{"compound": "Y2Hf4Ga3N3", "space_group": "Cmcm", "system": "(110) surface plane", "method": "r2SCAN", "surface formation energy [J/m²]": 1.75}
{"compound": "PbCu2O4", "space_group": "I4_1/a", "system": "(213) surface plane", "method": "r2SCAN+U", "surface formation energy [J/m²]": 1.14}
{"compound": "Rb7Ce3GdMnS12", "space_group": "C2", "system": "(132) surface plane", "method": "r2SCAN+rVV10", "surface formation energy [J/m²]": 0.42}
{"compound": "Ba2BiRuO6", "space_group": "P63/mmc", "system": "(10-12) surface", "method": "r2SCAN", "remark": "perhaps lowered by a distortion", "surface formation energy [J/m²]": 0.59}
{"compound": "AlB2-type MgB2", "space_group": "P6/mmm", "system": "(10-11) surface plane", "method": "r2SCAN", "surface formation energy [J/m²]": 1.89}
{"compound": "T′-Pr2CuO4", "space_group": "I4/mmm", "system": "(102) surface plane", "method": "r2SCAN+U+rVV10", "surface formation energy [J/m²]": 1.30}
{"compound": "CsNaCa2Re2O10", "space_group": "P4/nmm", "system": "(001) surface plane", "method": "r2SCAN", "surface formation energy [J/m²]": 0.09}
{"compound": "Hg3Zn7Si10As20", "space_group": "C2", "system": "(001) surface plane", "method": "r2SCAN", "surface formation energy [J/m²]": 0.88}